At the r2SCAN meta-GGA level, an O atom (bonded to 1 In and 2 Zn; 2.84 Å from the defect) at interstitial H (charge -1; as H on metal; nearest metals In at 1.8 Å, In at 2.1 Å, Ga at 3.3 Å, Zn at 3.4 Å and In at 3.6 Å) in a-InGaZnO (In:Ga:Zn = 2:2:1) (remark: not checked against measurements; a learned potential made the glass; usually not the lowest form at this charge; without the cell's charged background, about 0.2 eV higher per unit of positive charge; with the core hole its sign may differ) shows an initial-state O 1s binding-energy shift (relative to its element's mean in the defect-free film) of -0.68 eV and an initial-state O 1s binding-energy shift (relative to the same atom without the defect) of -0.07 eV.

At the HSE06 hybrid DFT level, the point defect Ta_Al in alpha-aluminum oxide (defect charge of +2) shows an on-site force constant of Ta (softest direction) of 36.1 eV/Å², an on-site force constant of Ta (intermediate direction) of 42.6 eV/Å² and an on-site force constant of Ta (stiffest direction) of 42.6 eV/Å².

According to ωB97M-V//r2SCAN+rVV10, the reaction Ru(tmm)(CO)3 → Ru(tmm)(CO)2* + CO (Ru(tmm)(CO)3 = tricarbonyl(trimethylenemethane)ruthenium) at a full inhibitor layer of CF3COOH (bound by CF3COOH + OH* → C2O2F3* + H2O; 3.4 per nm²), less one molecule per cell, on amorphous SiO2 with 4.1 OH per nm² (1.45 nm² cell) (remark: not checked against measurements; one patch of a glass that a learned potential made; the slab has a lower form) has a reaction energy (from the separated reactants to the adsorbed products) of 0.76 eV and a reaction energy (from the separated reactants to the separated products) of 0.92 eV.

At the r2SCAN meta-GGA level, an O atom (bonded to 2 In and 2 Zn; 3.00 Å from the defect) at an O vacancy (charge +2; the missing O was bonded to 1 In, 1 Ga and 2 Zn; nearest metals Zn at 2.1 Å, Zn at 2.1 Å, In at 2.4 Å, Ga at 2.6 Å and In at 3.0 Å) in a-InGaZnO (In:Ga:Zn = 2:1:3) (remark: such values missed their lab check; a learned potential made the glass) shows a quadrupole coupling C_Q of ¹⁷O of 2.80 MHz and a field-gradient asymmetry η of 0.58.

At the PBE0-D3(BJ)//ωB97X-D3(BJ) level, the prereaction complex for the ligand exchange RuCl2(CO)3(g) + BH3(g) → RuHCl(CO)3(g) + BH2Cl(g) (multiplicity: singlet) (remark: not checked against measurements) shows an enthalpy at 298 K relative to the separated reactants of -52.8 kJ/mol.

According to r2SCAN+rVV10//rev-vdW-DF2, CH3C(N)NCCH2 on Cu(111) (remark: the same calculation in rev-vdW-DF2 missed its lab check) has a formation energy (against CH4(g), NH3(g) and H2(g)) of 6.75 eV.

According to ωB97X-D3(BJ), the activated complex of the bimolecular gas-phase abstraction in which Ga(CH3)3 and CH3 react to form Ga(CH2)(CH3)2 and CH4 (doublet pathway) has a C-H distance (breaking bond) of 1.30 Å, a C-H Mayer bond order (breaking bond) of 0.57, a C-H distance (forming bond) of 1.40 Å and a C-H Mayer bond order (forming bond) of 0.48.

At the rev-vdW-DF2//r2SCAN+rVV10 level, the reaction MoOCl4 → MoCl4* + O* on (2×2) oxygen-covered Ru(0001) surface (¼ ML in threefold hcp sites) (supercell area of 1.01 nm²) (remark: r2SCAN+rVV10 missed its lab check on barriers; a higher saddle may lie on the way) shows an activation barrier (from the adsorbed state) of 0.78 eV and a transition-state energy (relative to the separated reactants) of -2.17 eV.

At the HSE06 ΔSCF on r2SCAN+rVV10 geometries level, a Cl atom (bonded to In of the surface) of reacted Cl2 (split into Cl (on In) and Cl (on P)) on bare InP(110) (coverage 0.68 per nm²) (remark: its lab check passed, but had no case like this; other products may be lower) shows a core-level Cl 2p3/2 binding energy (from the vacuum level of the adsorbate-free surface, calibrated to one measured line) of 202.46 eV.

According to ωB97M-V//ωB97X-D3(BJ), the gas-phase dissociative electron attachment e⁻ + GeMe3(OPh) → GeMe2(OPh)⁻ + CH3 (remark: not checked against measurements) has a thermochemical threshold energy at 0 K of 1.40 eV.

According to rev-vdW-DF2, the reaction Mo(CH2CHCHCH)* → Mo* + CH2CHCHCH* on Mo(110) (remark: this method puts whole depositions too far uphill) has a reaction energy (each species adsorbed separately) of -0.06 eV.

At the HSE06 hybrid DFT level, wurtzite-structure GaN with 8.33% of its cation sites occupied by Sb (fully relaxed, single Ga44Sb4N48 SQS, single domain) (remark: not checked against measurements) shows an elastic constant C11 of 306 GPa, an elastic constant C12 of 114 GPa, an elastic constant C13 of 100 GPa, an elastic constant C33 of 354 GPa and an elastic constant C44 of 89 GPa.

According to optB88-vdW//rev-vdW-DF2, dissociation of adsorbed SiFI2 into SiFI* and I* on Si-terminated TaSi2(10-12) (remark: not checked against measurements; the surface itself rearranges) has a reaction energy (each species adsorbed separately) of -0.28 eV.

At the rev-vdW-DF2 level, Br in place of one Si atom in the top plane of the Mo/Si-terminated tetragonal MoSi2(110) surface (bromine relaxes away from the ideal site) shows a height of Br above the clean surface's top atoms of 1.81 Å, a displacement of Br from the lattice site of 2.14 Å, a distance from Br to the nearest Si of 2.55 Å, a distance from Br to the nearest Mo of 2.91 Å, a Bader charge of Br of -0.54 e and a largest displacement of a host atom of 0.25 Å.

According to ωB97M-V//ωB97X-D3(BJ), the gas-phase atomization of BeBr to Be + Br (remark: not checked against measurements) has a bond dissociation energy at 0 K of 3.02 eV.

According to r2SCAN-D4//PBE0-D3(BJ), the gas-phase reaction SnCl4 + HF → SnFCl3 + HCl (remark: not checked against measurements; the barrier from the reactants' complex may be much higher) has an activation enthalpy at 298 K (one step, from separated reactants) of 38.9 kJ/mol.

At the G0W0 from r2SCAN + r2SCAN+rVV10 relaxation energies level, the point defect Sb_Cd in wurtzite cadmium selenide (remark: spin-orbit coupling matters here, and is left out; a charge may not be stable; not converged with the cell's size; not checked against measurements) shows a transition level above valence band (+2/+1) of 0.32 eV.

At the rev-vdW-DF2 level, Ta(NH3)Cp(CO) adsorbed on N-terminated ε-TaN(10-11) shows a net Bader charge on the adsorbate of -1.19 e, a work function change on adsorption (one adsorbate per 1.12 nm²) of -1.12 eV and a highest harmonic wavenumber of the adsorbate of 3427 cm-1.

According to r2SCAN+rVV10, lone Ir atom on a substrate-free pristine InSe single layer (at its adsorption site) has a Bader charge of Ir of -0.34 e, a Hirshfeld moment of Ir of 0.49 μB, a net spin moment of 1 μB, a shortest Ir-Se distance of 2.30 Å and a shortest Ir-In distance of 2.57 Å.

At the PBEsol on HSE06 geometries level, the point defect Zn_Ga in InGaZnO4 (IGZO) (space group P2/m, no. 10) (Ga and Zn ordered in rows, charge 0, spin 1/2, about Cs symmetry, nucleus: O with 1 Ga at 1.94 Å and 2 Zn at 2.07 Å, with the most spin) shows an isotropic ¹⁷O hyperfine coupling a of -17.9 MHz, an axial ¹⁷O hyperfine coupling b (A∥ = a + 2b) of -56.9 MHz, a quadrupole coupling eQVzz/h of ¹⁷O of -3.78 MHz and a net spin on the atom (in its Voronoi cell) of 0.385 electrons.

At the transition-state theory with Eckart tunneling on PBE0-D3(BJ)//ωB97X-D3(BJ) level, the gas-phase oxidative addition CuCl + CH3OH → CuH(CH3O)Cl (remark: the same calculation in ωB97M-V missed its lab check on rates; needs a change of spin, so may be far slower; may be far slower at low pressure; the pair may be trapped as a complex; a path in another spin may be far faster) shows a log10 of the rate constant in cm³ molecule⁻¹ s⁻¹ (100 °C, triplet path, high-pressure limit) of -46.5, a log10 of the rate constant in cm³ molecule⁻¹ s⁻¹ (200 °C, triplet path, high-pressure limit) of -39.3, a log10 of the rate constant in cm³ molecule⁻¹ s⁻¹ (300 °C, triplet path, high-pressure limit) of -34.6 and a log10 of the rate constant in cm³ molecule⁻¹ s⁻¹ (400 °C, triplet path, high-pressure limit) of -31.2.

At the RPBE level, O (interstitial) at a grain boundary in NiAl (CsCl prototype, asymmetric Σ75, (3 -4 0)/(2 -11 10), 52.2°) (number 100 of 141 candidate sites, most stable first, ranked by a machine-learned force field, solute areal density 0.81 nm⁻²) (remark: not checked against measurements; may depend on the cell's size) shows a segregation energy from its most stable site in bulk NiAl (negative if bound) of -0.20 eV.

According to harmonic transition-state theory on RPBE//rev-vdW-DF2, the dissociation of CH2NH* into CH2N* and H* on the Si-terminated HfSi(210) surface (lattice parameters b < c < a) has a log10 of the forward rate constant in s⁻¹ (200 °C) of 3.2, a log10 of the forward rate constant in s⁻¹ (300 °C) of 5.0, a log10 of the forward rate constant in s⁻¹ (400 °C) of 6.3, a log10 of the backward rate constant in s⁻¹ (300 °C, per site at unit coverages) of 2.7 and a log10 of the reaction probability per collision from the gas (300 °C) of -4.3.

At the LC-ωPBE-D3(BJ)/SMD//B3LYP-D4 level, Ge-O bond cleavage in Ge(OH)3-OH by HF2⁻ in aqueous solution (explicit solvation by 3 further H2O, 1 mol dm⁻³ etchant, by an associative mechanism) (remark: this method missed its lab check) shows a Gibbs energy barrier at 25 °C (largest rise from the reactants or any minimum reached first) of 34.4 kJ/mol and a log10 of the Eyring rate per bond in s⁻¹ (25 °C, 1 mol/L of etchant) of 6.8.